Computed values

At the r2SCAN+U level, FeSbO4 (iron(III) antimonate) in P2/c, #13 shows a calculated energy band gap of 2.7 eV.

At the DFT (r2SCAN) level, U4BN4 in Cmcm, #63 shows a calculated energy band gap of 0.0 eV.

At the optB86b-vdW level, lead mercury gold sulfide (PbHgAu4S4) in C2, #5 shows a calculated energy band gap of 0.8 eV.

According to DFT (r2SCAN), CaVHO2 in I4/mcm has a calculated energy band gap of 0.4 eV.